Calculated properties

DD-PBE0 on HSE06 geometries gives the Si-O pair (Si_La–O_i) in hexagonal La2O3 (0 charge state, S = 1/2, symmetry close to C1) (remark: this charge is never the stable one) a net spin on all the La atoms of 0.00 electrons, a net spin on all the O atoms of 1.00 electrons and a net spin on all the Si atoms of 0.00 electrons. optB88-vdW//rev-vdW-DF2 gives the reaction 1/2 [RuF5]2(g) + 6 Al(CH3)3(g) → RuAl(s) + 5 Al(CH3)2F(g) + 8 CH3(g) (remark: this method missed its lab check, putting depositions too far uphill) an electronic reaction energy of 2.33 eV, a reaction free energy with each gas at 1 bar (200 °C) of -2.76 eV, a reaction free energy with each gas at 1 bar (300 °C) of -3.68 eV and a reaction free energy with each gas at 1 bar (400 °C) of -4.59 eV. r²SCAN+rVV10 gives the band of the symmetric N-H stretch of NH2 bonded to Hf (2 modes per cell) at the reacting site after the step N-Hf(NH2)(NMe2)2* + NH3 → N-Hf(NH2)2(NMe2)* + HNMe2 (earlier: Hf(NMe2)4 binds at N-H and loses NMe2 as HNMe2, then NH3 replaces the grafted group's NMe2 with NH2, releasing HNMe2) on β-Si3N4(0001) with 6.0 NH2/nm² and 6.0 NH/nm² (cell area 1.5 nm²) (remark: such values missed their lab check in r2SCAN+rVV10; the product may have lower forms) a harmonic wavenumber (intensity-weighted mean) of 3504 cm-1, an anharmonic wavenumber (Morse estimate) of 3346 cm-1 and a harmonic wavenumber with D in place of H of 2534 cm-1. DFT-HSE06 gives Si on the S site in molybdenite (MoS2) [P63/mmc] (remark: a charge may not be stable) a transition level below conduction band (-1/-2) of 0.19 eV. DFT-HSE06 gives N on O's site next to Y on Hf's site in monoclinic HfO2 [P21/c] (in its lowest form at each charge) (remark: not checked against measurements) a relaxation volume (charge +4, Fermi level at the valence band top) of 17.5 Å³, a relaxation volume (charge +4, Fermi level at the conduction band bottom) of 17.8 Å³, a slope of the formation energy with tensile biaxial strain in the (001) plane (charge +4, Fermi level at the valence band top) of -180 meV/% and a slope of the formation energy with tensile strain under uniaxial stress along [100] (charge +4, Fermi level at the valence band top) of -43 meV/%. LC-ωPBE-D3(BJ)/SMD//B3LYP-D4 gives the aqueous oxidation of the Si-P bond of SiH2(OH)-PH2 (a cluster model of phosphorus-doped silicon) by H2SO5 (stepwise oxidation mechanism, with 3 additional explicit waters, etchant as a preformed complex at 1 M) (remark: this method missed its lab check; B3LYP-D4 and ωB97M-V disagree, so the saddle may be misplaced) a Gibbs energy barrier at 25 °C (largest rise from the reactants or any minimum reached first) of 101.3 kJ/mol and a log10 of the Eyring rate per bond in s⁻¹ (25 °C, 1 mol/L of preassociated etchant) of -5.0. r²SCAN+rVV10 gives the band of the Si-O stretch of OH bonded to Si (mixed with the motion of the slab's own bonds; bend of OH bonded to Si; the higher in wavenumber of 2 such; one mode per cell) at the reacting site after the step O-H* + O-SiH3* → (O)2SiH2* + H2 (earlier: SiH3(NiPr2) binds at O-H and loses NiPr2 as HNiPr2) on a-SiO2 with 4.1 surface OH sites per nm² (cell area 1.5 nm²) (remark: one small patch, and a learned potential made the glass; the product may have lower forms) a share of the named motion in the band of 54 %. DFT-r2SCAN predicts that In_P substitutional defect at a 30° Shockley partial with P core in InP [F-43m] (Burgers vector 1/6⟨112⟩, line along ⟨110⟩, glide plane (111), core structure: glide set, with its core atoms paired along the line, one defect per 16.7 Å of line) (remark: this method missed its lab check in Si) has a binding energy to the dislocation (positive if they attract, Fermi level at mid-gap, charge 0 at the core and +1 in the bulk) of 1.53 eV, a binding energy to the dislocation (positive if they attract, charge 0) of 1.50 eV and a binding energy to the dislocation (positive if they attract, charge -1) of 1.46 eV.